DFT results

DFT (r2SCAN) gives SnSi3 (P-4m2) (at 0.5 GPa) a calculated energy band gap of 0.38 eV. hybrid DFT (HSE06) gives Cs2RbNi3H9 (R-3m) a calculated energy band gap of 0.00 eV. DFT (r2SCAN) gives CdZnS2 (P63mc) a calculated energy band gap of 1.86 eV. DD-r2SCANH predicts that Hf3GeO8 (I-42m) has a calculated energy band gap of 7.24 eV. SCAN predicts that Mg2PdH4 (I4/mmm) has a calculated energy band gap of 0.00 eV. DFT (LDA) gives V5Ga (P2/m) a calculated energy band gap of 0.00 eV. HSE06+D3 gives TiP2O6F2 (P-3m1) (-1.5% biaxial strain in the (0001) plane) a calculated energy band gap of 4.23 eV. hybrid DFT (HSE06) predicts that Al4N3P (Cm) (+1.5% shear strain between [010] and [100]) has a calculated energy band gap of 1.20 eV. AM05 predicts that Pt4SiGe3 (Pm) has a calculated energy band gap of 0.00 eV. DFT (r2SCAN) predicts that Co7In (Fm-3m) has a calculated energy band gap of 0.00 eV. DFT (r2SCAN) gives Zr2TaNb5S12 (P1) a calculated energy band gap of 0.63 eV. DFT-PBEsol gives In2AlPSb2 (Cm) a calculated energy band gap of 0.24 eV.